CsNiF4 (space group P4/n) was studied in PBE+U, where its average volume per atom equals 16.4 A^3/atom.

Within DFT-PBEsol, ordered Cd0.1Zn0.9 (space group Amm2) (2.5 GPa) is found to have an average volume per atom of 14.3 A^3/atom.

Ba2ZrTiO6 (space group Fm-3m) was studied in MACE-MPA-0 (machine-learned potential), where its average volume per atom equals 14.2 A^3/atom.

ordered Ba0.5Sr0.5ZrO3 (space group P4/mmm) (-2% biaxial strain parallel to (001)) was studied in DFT-PBEsol, where its average volume per atom equals 14.0 A^3/atom.